Compound, Case, Method, Remark, Result
underdense amorphous InGaZnO4 of density 5.24 g/cm³, "O atom (bonded to 2 In, 1 Ga and 1 Zn; to 1 In, 1 Ga and 1 Zn without the defect; 2.86 Å from the defect) at an O vacancy holding two H (charge 0; as two H on metals; the missing O was bonded to 2 Ga and 1 Zn; nearest metals Ga at 1.7 Å, Ga at 1.9 Å, Zn at 3.4 Å, In at 3.9 Å and Ga at 4.1 Å)", DFT-r2SCAN, such values missed their lab check; a learned potential made the glass, quadrupole coupling C_Q of ¹⁷O 3.41 MHz; field-gradient asymmetry η 0.46
α-cristobalite SiO2(101) with 4.9 single silanols per nm², "C atom (in C6H20HfLaN3O2; bonded to 3 H and N; one of 5 alike) of the adsorbed product of the step La-O-H* + Hf(NMe2)4 → La-O-Hf(NMe2)3* + HNMe2 (earlier: LaCp3 binds at O-H and loses Cp as CpH, then H2O replaces the grafted group's Cp with OH, releasing CpH (twice)), coverage 0.61 per nm²", r2SCAN ΔSCF on r2SCAN+rVV10 geometries, "its lab check passed, but had no case like this; the product may have lower forms", "core-level C 1s binding energy (from the vacuum level of the adsorbate-free surface, calibrated to one measured line) 291.11 eV"